DFT results

BC<sub>5</sub>Hf<sub>3</sub>Ta<sub>3</sub> (space group P1), N-on-C substitution (site 1 of 5), 1 in 15
functional: GGA-PBEsol
density of states within about 0.4 eV of the Fermi energy: 0.270 states/eV per atom

C<sub>2</sub>TaTi(11-20) surface (space group R-3m), 6.2 Å film
functional: GGA-PBEsol
surface energy: 3.91 J m-2

defect chalcopyrite ZnGa2Te4 (space group I-4)
functional: PBE0@PBE
computed largest energy gap near the Fermi level: 2.482 eV
computed E<sub>gap</sub> (HOMO-LUMO): 2.482 eV
experiment: band gap = 1.35 eV (defect chalcopyrite, 298 K, structure uncertain)

InN<sub>2</sub>Sc (space group C2/m)
functional: DFT-LDA
computed band-gap energy: 1.39 eV

In<sub>6</sub>SSe<sub>5</sub> (space group Cm)
functional: SevenNet-0+D3(BJ) (machine-learned potential)
remark: without LO-TO splitting
top zone-centre optical mode: 263 cm-1

Ba2PbAs2 (space group Cmc21)
functional: MACE-MPA-0 (machine-learned potential)
cell volume per atom: 35.1 Å³/atom

Al<sub>2</sub>GaN<sub>3</sub> (space group Cmc2<sub>1</sub>), neutral Ga-on-N antisite defect (next to 1 Al and 3 Ga), 24-atom cell
functional: PBEsol+D3
remark: doubtful: the moment doesn't fit the electron count, so bands are partly filled on this k-mesh
total spin moment m<sub>s</sub> of the cell: 0.921 μ_B
highest spin magnetic moment among all atomic sites: 0.281 μ_B

Si<sub>4</sub>TiV (space group F222)
functional: PET-MAD-S 1.6 (machine-learned potential)
Voigt–Reuss–Hill shear modulus: 130.7 GPa
Young's modulus (Voigt–Reuss–Hill average): 304.9 GPa

HfO<sub>4</sub>Sn (space group Cmmm), neutral Sn-site vacancy, 24-atom cell
functional: GGA-PBEsol
mean outward relaxation of the nearest neighbours around the defect: 0.186 Å
largest displacement magnitude among host-lattice atoms: 0.498 Å

BiSbSeTe<sub>2</sub> (space group P2/m), freestanding sheet, 2 layers
functional: r2SCAN+rVV10
ionization energy: 5.13 eV

CrB-type strontium monosilicide(001) surface, 16.2 Å film
functional: GGA-PBE
surface energy: 0.57 J m-2

Co (space group Fm-3m)
functional: GGA-PBE
unit-cell parameter a: 3.514 Å
experiment: a = 3.552 Å (α, fcc, phase stable above 400 C)

cobalt(II,III) sulfide (space group Fd-3m)
functional: DFT-LDA
computed band-gap energy: 0.00 eV

S<sub>3</sub>SeW<sub>2</sub> (space group R3m), neutral W-site vacancy (next to 3 S and 3 Se), 24-atom cell
functional: r2SCAN+D3(BJ)
mean outward relaxation of the nearest neighbours around the defect: -0.020 Å
largest displacement magnitude among host-lattice atoms: 0.136 Å

AlGaN<sub>2</sub> (space group Pmc2<sub>1</sub>), neutral N-site vacancy (site 2 of 2), 32-atom cell
functional: PW91
remark: doubtful: the moment doesn't fit the electron count, so bands are partly filled on this k-mesh
total spin moment m<sub>s</sub> of the cell: 0.852 μ_B
highest spin magnetic moment among all atomic sites: 0.102 μ_B

N<sub>5</sub>Sc<sub>3</sub>Y<sub>2</sub> (space group C2/m), C-on-N substitution (next to 3 Sc and 3 Y), 1 in 15
functional: GGA-PBEsol
remark: doubtful
total spin moment m<sub>s</sub> of the cell: 0.103 μ_B
highest spin magnetic moment among all atomic sites: 0.023 μ_B

CdMgSe<sub>2</sub>(11-20) surface (space group R3m), 6.4 Å film
functional: GGA-PBEsol
electron affinity (EA): 3.85 eV

Ge<sub>3</sub>SiSn<sub>2</sub> (space group Cm)
functional: PBE+D3(BJ)
density of states within about 0.4 eV of the Fermi energy: 0.084 states/eV per atom
mixing energy relative to SnSi<sub>2</sub> and SnGe<sub>2</sub> in the Cm structure: 4.223 meV atom⁻¹

C<sub>5</sub>HfMo<sub>2</sub>Nb<sub>2</sub> (space group Imm2)
functional: PW91
cell volume per atom: 11.2 Å³/atom

CdHg2ZnTe4 (space group I-4), neutral Cd-on-Zn antisite, 32-atom cell
functional: r²SCAN
computed largest energy gap near the Fermi level: 0.426 eV
computed E<sub>gap</sub> (HOMO-LUMO): 0.426 eV

PtS<sub>2</sub>Se<sub>2</sub>Zr (space group P3m1), neutral Se-site vacancy (next to 3 Pt), 24-atom cell
functional: r2SCAN+D3(BJ)
mean outward relaxation of the nearest neighbours around the defect: 0.015 Å
largest displacement magnitude among host-lattice atoms: 0.048 Å

C<sub>2</sub>PtRb<sub>2</sub>(11-20) surface (space group P-3m1), 11.0 Å film
functional: r²SCAN
surface energy: 0.35 J m-2

Mo<sub>7</sub>N<sub>8</sub>Ti (space group P3m1), F-on-N substitution (site 2 of 4), 1 in 16
functional: GGA-PBE
substitution energy E<sub>sub</sub>: -0.15 eV

AgF<sub>2</sub>Li(100) surface (space group Pmn2<sub>1</sub>), 9.4 Å film
functional: rSCAN
electron affinity (EA): 4.76 eV